Simulation summary

the reaction MoO2(acac)2* → MoO(acac)2* + O* on Mo(110) precovered with 5.7 CH3 per nm², 1.75 nm² cell, acac: acetylacetonate / RPBE//rev-vdW-DF2 (remark: no saddle, and the path may rise further) / energy of the proposed path's top above the adsorbed reactant: 0.36 eV / energy of the proposed path's top relative to the gas-phase reactant: 0.21 eV
elemental phosphorus (P) (Cmce, no. 64), orthorhombic black phosphorus, a < c < b setting, relaxed uniaxial [100] tension / r2SCAN+rVV10 / transverse strain (perpendicular to the load and to [010], at 15% tensile strain): -12.3 % / transverse strain (perpendicular to the load and to [010], at 17.5% tensile strain): -13.5 % / transverse strain (perpendicular to the load and to [010], at 20% tensile strain): -14.5 %
a-SiO2 (4.1 OH/nm²), band of the Si-O stretch of O bonded to Hf and Si (mixed with the symmetric Hf-O stretch of O bonded to Hf and Si; the higher in wavenumber of 2 such; one mode per cell) at the reacting site after the step O-H* + O-HfBr3* → (O)2HfBr2* + HBr (earlier: HfBr4 binds at O-H and loses Br as HBr), cell covering 1.5 square nanometres / rev-vdW-DF2 (remark: such values missed their lab check in r2SCAN+rVV10; one small patch, and a learned potential made the glass; the product may have lower forms) / harmonic wavenumber: 1039 cm-1
amorphous In-Ga-Zn-O (In:Ga:Zn = 1:1:4), O atom (bonded to 1 Ga and 3 Zn at 1.86 to 2.05 Å), defect-free quenched configuration #5 / r2SCAN with semicore states (remark: such values missed their lab check; a learned potential made the glass) / quadrupole coupling C_Q of ¹⁷O: -2.43 MHz
P6₃mc phase of AlN with 1.39% of its aluminum atoms replaced by silicon (6.7×10²⁰ cm⁻³), q = 0 dopants in a periodic supercell, undoped-host r2SCAN lattice parameters, site symmetry C_s, scalar-relativistic / TASK on r2SCAN geometries (remark: not checked against measurements; another form is close in energy, and other methods may prefer it) / band velocity relative to the undoped band's (corrected for the array's band folding, conduction band, at the level that one electron per dopant would reach): 0.94 / spectral weight kept by the unfolded band (conduction band, at the level that one electron per dopant would reach): 90 % / share of the band on Si (conduction band, at the level that one electron per dopant would reach): 2.6 % / share of the band on the replaced atom before doping (conduction band, at the level that one electron per dopant would reach): 0.6 %
Au/Cu(110) (single adatom, 3% biaxial tensile strain) / RPBE (remark: not checked against measurements) / hopping diffusion barrier in the easiest direction: 0.307 eV / hopping diffusion barrier in the second easiest direction: 0.836 eV / barrier for exchange with a surface atom: 0.370 eV
RuAl(110) at a terrace F density of 1.0 per nm², etch step *RuF + *F → RuF2(g) (the Ru is an adatom, and takes F from the terrace), simulation cell with a 1.00 nm² cross-section parallel to the surface / rev-vdW-DF2//r2SCAN+rVV10 (remark: not checked against measurements; its electronic state is in doubt; r2SCAN+rVV10's magnetism here may be an artefact; the product is barely a minimum) / reaction energy (to the adsorbed products, before desorption): 0.94 eV
cubic Y2O3 (Ia-3), Al on Y's site, charge +2, C2 symmetry, local vibrational mode: the 2nd highest of 2, mainly a stretch of O-Al / HSE06 at r2SCAN's lattice (remark: its lab check passed, but had no case like this; may lie within the host's longitudinal optical band) / harmonic wavenumber: 649 cm-1
wurtzite GaN (P63mc), P on N's site next to interstitial N, charge 0, spin 1/2, about Cs symmetry, nucleus: N with 4 Ga at 1.91 to 1.96 Å, 3.03 Å from the atom with the most spin, mean of 2 alike / r2SCAN on HSE06 geometries / quadrupole coupling eQVzz/h of ¹⁴N: -1.10 MHz / net spin on the atom (in its Voronoi cell): 0.028 electrons
single manganese adatom on the bare NiSi(010) surface indexed in the Pnma setting with b as the smallest lattice parameter / rev-vdW-DF2 (remark: the same calculation in r2SCAN+rVV10 missed its lab check on barriers; the thin slab distorts; the surface is metastable, as it has a lower form) / hopping diffusion barrier in the easiest direction: 0.912 eV
Zn2SnO4 (P4122) with Ti on 6.25% of the Zn sites (1.5×10²¹ cm⁻³), periodic array of neutral dopants, site beside 6 O, at the undoped r2SCAN lattice, site symmetry 2, no spin-orbit coupling / TASK on r2SCAN geometries (remark: not checked against measurements) / mean energy of the minority-spin Ti d level in the conduction band (above the valence band edge): 6.21 eV / bottom of the minority-spin Ti d level in the conduction band (above the valence band edge): 5.29 eV / top of the minority-spin Ti d level in the conduction band (above the valence band edge): 8.32 eV / filling of the minority-spin Ti d level in the conduction band: 0.0 % / share on Ti of the minority-spin Ti d level in the conduction band: 52 %
a 5-atom Sb cluster on Si(100)-(2×1), with one H on each dimer atom, lowest form found, unreacted with the surface / r2SCAN+rVV10 (remark: this method missed its lab check) / binding energy per atom against free atoms (positive if bound): 2.24 eV
surface reaction Al(CH3)F2_ads → AlF2_ads + CH3_ads over Pt(111) / rev-vdW-DF2 (remark: this method missed its lab check; a bond is so stretched that an adsorbate may be little more than its pieces) / activation barrier from the adsorbed reactant: 0.06 eV
gaseous [GaBr3]2, name: gallium tribromide dimer / binary-encounter-Bethe (BEB) theory on G0W0 levels//ωB97X-D3(BJ) (remark: not checked against measurements) / total electron-impact ionization cross section at 100 eV: 27.7 Å² / total electron-impact ionization cross section at 200 eV: 21.4 Å² / total electron-impact ionization cross section at 500 eV: 12.6 Å² / total electron-impact ionization cross section at 1000 eV: 7.71 Å²
the reaction Al(CH3CH(CH2)CH3)3* → Al(CH3CH(CH2)CH3)2* + CH3CH(CH2)CH3* on Al/Ni-terminated NiAl(110) precovered with 1.2 acac per nm², 1.64 nm² cell, acac: acetylacetonate / harmonic transition-state theory on RPBE//rev-vdW-DF2 (remark: the saddle has no imaginary mode on a rigid slab; may be too fast, as any rise to the separated fragments isn't counted; the reactant is unbound in this method, so this means little) / log10 of the forward rate constant in s⁻¹ (200 °C): 13.0 / log10 of the forward rate constant in s⁻¹ (300 °C): 13.1 / log10 of the forward rate constant in s⁻¹ (400 °C): 13.1
metal-ferroelectric-metal stack of (001)-oriented P4mm PbTiO3 and Ag(001) electrodes at zero bias, 16 cation planes thick, ending in TiO2 below and PbO above, fcc Ag strained to fit the film, abrupt single-domain model, polarized toward the top interface, reached by spontaneous reversal from the opposite polarity, at the interface that the polarization points toward / r2SCAN+rVV10 (remark: not checked against measurements; the electrode is strained by up to 5.0%; the film reconstructed here) / distance from the film's outermost cations to the electrode's first plane: 2.69 Å / buckling of the electrode's first plane: 0.26 Å / Bader charge of the nearer half of the electrode: -1.05 e/nm² / mean Bader charge of the film's outermost O: -1.18 e / greatest height of the film's O beyond its outermost cations: -0.36 Å
tetragonal (P42/nmc) HfO2 with Al on 3.12% of the cation sites, Sc on 3.12% of the cation sites and compensating vacancies on 1.56% of the O sites, stress-free, one quasi-random Hf30AlScO63 cell / r2SCAN+rVV10 (remark: the tetragonal cell is distorted, and is tetragonal only on average) / density: 10.094 g/cm³ / effective polar phonon frequency: 244 cm-1
reaction Co(tmeda)Cl2(g) + CH3OH(g) → Co(s) + CH3N(CH3)CHCHN(CH3)CH3(g) + HCHO(g) + H2(g) + 2 HCl(g), tmeda: tetramethylethylenediamine / ωB97M(2) with measured sublimation enthalpies (remark: the same calculation in ωB97M-V missed its lab check) / reaction enthalpy at 298 K: 3.60 eV
ScN (Fm-3m), in tension along [110], other stresses relaxed / DFT-PBEsol (remark: past the first instability in r2SCAN) / true tensile stress (at 22.5% tensile strain): 46.0 GPa / true tensile stress (at 25% tensile strain): 47.2 GPa / true tensile stress (at 27.5% tensile strain): 47.8 GPa / true tensile stress (at 30% tensile strain): 47.9 GPa / true tensile stress (at 32.5% tensile strain): 47.7 GPa / true tensile stress (at 35% tensile strain): 47.2 GPa
GaN (wurtzite), Mg content 16.7% and Si content 16.7% of cation sites, (0001)-oriented film at +2% epitaxial strain, biaxial, one Ga32Mg8Si8N48 special quasirandom structure, uniform switching through the hexagonal layered (h-BN-type) phase / r2SCAN+rVV10 / volume per cation site (at the transition state): 21.33 Å³ / c/a ratio (at the transition state): 1.464 / theoretical band gap (at the transition state): 2.04 eV
adsorbed Bi monomer at a type-B step (triangular microfacet) on Ru(0001) / transition-state theory on r2SCAN+rVV10 with PBEsol's prefactor (remark: this method missed its lab check on barriers; the slab's magnetism may be an artefact) / rate per path of descending the step by a hop (25 °C): 9.8 s⁻¹ / rate per path of descending the step by a hop (100 °C): 1600 s⁻¹ / rate per path of descending the step by a hop (250 °C): 540000 s⁻¹ / rate per path of descending the step by a hop (400 °C): 1.4e+07 s⁻¹
ordered GeSe0.75S0.25 (P-1, no. 2), substitutional N impurity at the S site, alloy with ordered site occupancies / r2SCAN+rVV10 with HSE06 band edges + a polaron self-interaction correction (remark: may be too deep; this method missed its lab check) / transition level above valence band (0/-1): 0.17 eV / transition level below conduction band (0/-1): 1.28 eV
the reaction Si3H8* → SiH3SiHSiH3* + H* on Si-terminated NbSi2(10-12) precovered with 7.8 CH3 per nm², 1.53 nm² cell / r2SCAN+rVV10//rev-vdW-DF2 (remark: not checked against measurements; the surface itself rearranges; it may split as it lands; the layer rearranges into a higher form than its reference, and a lower one may exist; an adsorbed state may be short-lived; may include a further rebuilding of the surface) / reaction energy (each species adsorbed separately): 0.44 eV
a 3-atom Ir cluster on hydroxylated monoclinic HfO2(-111), with 2.3 terminal OH and 2.3 bridging OH per nm², lowest form found, including any reaction with the surface / rev-vdW-DF2 (remark: the same calculation in r2SCAN+rVV10 missed its lab check; it reacts with the surface, and a lower structure may well be missing) / binding energy per atom against isolated adatoms (positive if bound): 0.83 eV
cubic BAs (F-43m), C on As's site next to C on As's site, charge 0, Cs symmetry, local vibrational mode: the 10th highest of 12 found about its light atoms, in a phonon gap / DFT-r2SCAN (remark: its lab check passed, but had no case like this; the structure may be metastable in r2SCAN; a nearby empty level may soften the modes too much; further local modes may be missing) / harmonic wavenumber: 406 cm-1 / harmonic wavenumber (¹³C in place of ¹²C at both of the defect's C): 399 cm-1
GeS2 (amorphous), one Cl2 molecule, deepest energy well in a single cell, centered 3.49 Å from the closest atom of the undisturbed matrix, with a closest contact of 2.54 Å between Cl and S / rev-vdW-DF2 on r2SCAN+rVV10 geometries (remark: not checked against measurements; a learned potential made the glass; for the intact gas, which may also react with the glass) / solution energy (from the free gas, negative if bound): -0.81 eV
aluminium nitride (AlN), substitutional C impurity at the N site neighboring a substitutional Ti impurity at the Al site, charge +1, spin 1/2, about C3v symmetry, nucleus: Al with 4 N at 1.89 to 1.90 Å, 4.32 Å from the atom with the most spin, mean of 6 alike / r2SCAN on HSE06 geometries / net spin on the atom (in its Voronoi cell): 0.002 electrons
4H-carborundum (P6_3mc, no. 186), C self-interstitial neighboring H at an interstitial site, N↑ − N↓ equivalent to 0 μB at q = +1 and 1 μB at q = 0 / HISS (remark: this method missed its lab check) / transition level above valence band (+1/0): 1.54 eV / transition level below conduction band (+1/0): 2.14 eV
alpha-aluminium oxide (R-3c, no. 167), substitutional C impurity at the Al site, N↑ − N↓ equivalent to 0 μB at q = +1 and 1 μB at q = 0 / HISS + one-dimensional multiphonon theory with HSE06 coupling (remark: other routes probably dominate; such values missed their lab check badly, and real capture can be far faster) / direct multiphonon capture cross-section at 300 K (electron capture at charge +1): 1.6e-19 cm²
the aqueous cleavage of the Si-N bond of Si(CH3)3-NHSiH3 (a cluster model of SiCN) by H2F3⁻, 3 further explicit waters, etchant at 1 mol/L, direct path with no adduct / ωB97M-V/SMD//B3LYP-D4 (remark: this method missed its lab check) / electronic energy of the reactant complex relative to the separated reactants: -47.6 kJ/mol / electronic energy of the transition state relative to the separated reactants (Si-F forms, Si-N breaks and H transfer): -9.1 kJ/mol / electronic energy of the product complex relative to the separated reactants: -80.9 kJ/mol
ordered inverse spinel dizinc stannate (P4_122, no. 91), substitutional Ga impurity at the Sn site, μ_i = μ_i(pure element) for every species / rev-vdW-DF2 with HSE06 band edges (remark: not checked against measurements) / formation energy with Fermi level in mid gap: 0.77 eV / most stable charge with Fermi level in mid gap: -1 e
clean Ge(001) 2×1, reaction Si3H8(g) → Si3H7* + H* (dissociative adsorption) at the two atoms of one dimer (bare Ge and bare Ge), cell cross-section 2.56 nm² parallel to the surface / transition-state theory on HSE06-D3(BJ)//r2SCAN+rVV10 (remark: r2SCAN+rVV10 missed its lab check on barriers) / log10 of the rate of crossing the barrier in s⁻¹ (from the gas at 1 Torr, per free site, 300 °C): 3.5 / log10 of the rate of crossing the barrier in s⁻¹ (from the gas at 1 Torr, per free site, 400 °C): 2.9 / log10 of the rate of crossing the barrier in s⁻¹ (from the gas at 1 Torr, per free site, 500 °C): 2.6 / log10 of the rate constant of crossing the barrier in s⁻¹ (from the adsorbed state, 300 °C): 6.9 / log10 of the rate constant of crossing the barrier in s⁻¹ (from the adsorbed state, 400 °C): 7.7 / log10 of the rate constant of crossing the barrier in s⁻¹ (from the adsorbed state, 500 °C): 8.3